zinc- and silicon-codoped wurtzite AlN, with 16.7% and 16.7% of cation sites occupied, respectively, (0001) film, -2% biaxial strain, one Al₃₂Zn₈Si₈N₄₈ SQS, lowest-barrier unconstrained switching path found, 48 f.u.
functional: r2SCAN meta-GGA
remark: not checked against measurements
switching barrier: 92.9 meV per formula unit

orthorhombic TiSi₂ [Fddd], freestanding 1.24 nm thick membrane with (010) surface orientation, made, shortest axis: a, longest axis: c, atomic layers: 18, termination: Si on both faces (cut 0.72 Å above the next Ti layer), top-face adsorbate: ordered O, coverage: 4.9 atoms/nm², temperature: 300 K, transport direction: [101̄]
functional: r2SCAN meta-GGA
remark: not checked against measurements
ballistic conductance per width: 6.65 G₀/nm
ballistic conductance per cross-sectional area: 0.417 ×10¹⁵ S/m²
ratio to the bulk's ballistic conductance per area: 0.716
ratio to the bulk's conductivity (at the same constant relaxation time): 0.501
ratio to the clean film's ballistic conductance (along the same crystal direction): 0.904

interstitial H defect near the a-Al₂O₃/β-Ga₂O₃ interface with (2̄01) orientation, 4.7 Å from interface 1 in a-Al₂O₃, bonded to 1 O for q = +1 and to 2 Al for q = -1
functional: r2SCAN meta-GGA
remark: one site in one model; a metastable level in HSE06; the same calculation in HSE06 missed its lab check
transition level above valence band of β-Ga2O3 (0/-1): 2.66 eV

ordered Hf₀.₅Zr₀.₅O₂ [Pc], point defect Ag_Hf, overall spin moment 0 μB when the defect charge is -1, 1 μB when it is -2
functional: HISS
remark: such barriers missed their lab check, and real ones can be far lower
classical capture barrier from the configuration-coordinate curves (electron capture at charge -1): 1.67 eV
Marcus capture barrier (electron capture at charge -1): 2.01 eV

clean TiN(100) slab, surface Ti atom (bonded to 5 N, and to Cl of the adsorbate; level with the adsorbate-free surface's top heavy atom; one of 2 alike) beside the adsorbed product of the step TiCl4 → TiCl3* + Cl*, surface concentration Γ = 0.86 nm⁻²
functional: r²SCAN+rVV10
remark: not fully relaxed in its magnetic state; the product may have lower forms
shortest bond length Ti-N: 2.07 Å
longest bond length Ti-N: 2.18 Å
bond length Ti-Cl (to the adsorbate): 2.61 Å

B-Nb₂O₅ [C2/c], point defect Ce_Nb
functional: r²SCAN with HSE06 band edges
remark: not checked against measurements
zero phonon line (electron capture at charge 0): 3.10 eV
relaxation energy (electron capture at charge 0): 1.07 eV
mean phonon energy (electron capture at charge 0): 55 meV
lower bound on the Huang Rhys factor (electron capture at charge 0): 19.4
classical barrier to nonradiative capture (electron capture at charge 0): 0.97 eV
emission width at 300 K (electron capture at charge 0): 0.64 eV

I elimination from adsorbed SiF₂I to adsorbed SiF₂ on Si-terminated ZrSi₂(021) (lattice axes c < a < b)
functional: harmonic transition-state theory on RPBE//rev-vdW-DF2
log10 of the forward rate constant in s⁻¹ (200 °C): 8.9
log10 of the forward rate constant in s⁻¹ (300 °C): 9.6
log10 of the forward rate constant in s⁻¹ (400 °C): 10.1
log10 of the backward rate constant in s⁻¹ (300 °C, per site at unit coverages): 2.3

tetragonal (P42/nmc) phase of ZrO₂ doped with Pr on 18.8% of cation sites, with 4.69% of the O sites vacant for charge compensation, zero pressure, one Zr₂₆Pr₆O₆₁ SQS
functional: r²SCAN+rVV10
remark: this method missed its lab check; the tetragonal cell is distorted, and is tetragonal only on average; nearer to cubic than to tetragonal
mean static permittivity (at fixed strain): 32.1
lowest principal static permittivity (at fixed strain): 28.0
middle principal static permittivity (at fixed strain): 31.3
highest principal static permittivity (at fixed strain): 36.9

amorphous In-Ga-Zn oxide (In:Ga:Zn = 3:2:1), O atom (bonded to 3 In; 2.97 Å from the defect) at an O vacancy (charge +2; the missing O was bonded to 3 In and 1 Zn; nearest metals In at 2.3 Å, In at 2.3 Å, Zn at 2.5 Å, In at 2.5 Å and Ga at 3.4 Å)
functional: r2SCAN meta-GGA
remark: not checked against measurements; a learned potential made the glass; includes a lasting rearrangement of the glass; without the cell's charged background, about 0.2 eV higher per unit of positive charge; with the core hole its sign may differ
initial-state O 1s binding-energy shift (relative to its element's mean in the defect-free film): -0.58 eV
initial-state O 1s binding-energy shift (relative to the same atom without the defect): 0.01 eV

ZnF₂(110) slab, top Zn atom (originally bonded to 5 F) carrying 1 CH3CN, A = 1.65 nm² per surface cell
functional: r²SCAN+rVV10
Bader charge of the Zn atom: 1.52 e
total Bader charge of the ligands: 0.10 e
outward displacement of the Zn atom: 0.17 Å
length of the Zn atom's shortest bond to the surface: 2.04 Å
number of the Zn atom's remaining bonds to the surface: 5

a-In-Ga-O (cation ratio In:Ga = 2:1), O atom (bonded to 3 In and 1 Ga; to 3 In without the defect; 3.44 Å from the defect) at an O vacancy (charge 0; the missing O was bonded to 2 In and 2 Ga; nearest metals In at 1.7 Å, Ga at 1.7 Å, In at 2.1 Å, Ga at 2.9 Å and Ga at 3.6 Å)
functional: r2SCAN meta-GGA
remark: such values missed their lab check; a learned potential made the glass; includes a lasting rearrangement of the glass
quadrupole coupling C_Q of ¹⁷O: 3.76 MHz
field-gradient asymmetry η: 0.52

Si on Ga's site with added H near the interface of Al2O3 on cation-terminated In0.5Ga0.5As(001), 3.7 Å into the In₀.₅Ga₀.₅As from interface 1, its upper cation-terminated (001) face against Al₂O₃
functional: r2SCAN meta-GGA
remark: one site in one model; the passivant doesn't stay bonded at the defect; includes a wider rearrangement of the stack; the same calculation in HSE06 missed its lab check
transition level above valence band of In0.5Ga0.5As (+2/0): 0.19 eV

Al(CH₃)I* on Al/Cu-terminated η2-CuAl(001), Miller indices in the b < c < a setting
functional: r²SCAN+rVV10//rev-vdW-DF2
remark: the same calculation in rev-vdW-DF2 missed its lab check
formation energy (against Al(s), CH4(g), HI(g) and H2(g)): -1.50 eV

the aqueous oxidation of the Si-Ge bond of Si(OH)F2-GeH3 (a cluster model of SiGe) by HO2⁻, 3 further explicit waters, etchant at 1 mol/L, multistep oxidation
functional: ωB97M-V/SMD//B3LYP-D4
remark: this method missed its lab check; no saddle was found, so a constrained structure stands in for it
Gibbs energy of the first transition state relative to the separated reactants (Si-O forms, 25 °C): 14.7 kJ/mol

supported Au_3 cluster on a single layer of MoSe₂, lowest-energy structure found, unreacted with the surface
functional: DFT (PBEsol)
remark: the same calculation in r2SCAN+rVV10 missed its lab check
binding energy per atom against isolated adatoms (positive if bound): 0.96 eV
energy to detach one atom as an isolated adatom: 1.14 eV
energy per atom relative to the bulk metal: 1.67 eV
binding energy per atom against free atoms (positive if bound): 2.06 eV

monoclinic HfO₂ [P2₁/c], Ta_Hf–Hᵢ, charge -1, spin 1/2, about C1 symmetry, nucleus: Hf with 7 O at 2.06 to 2.23 Å, 3.95 Å from the atom with the most spin
functional: PBEsol on HSE06 geometries
remark: hardly checked against measurements for such a metal; the isotropic part lacks core polarization
isotropic ¹⁷⁷Hf hyperfine coupling a: 8.90 MHz
axial ¹⁷⁷Hf hyperfine coupling b (A∥ = a + 2b): 0.45 MHz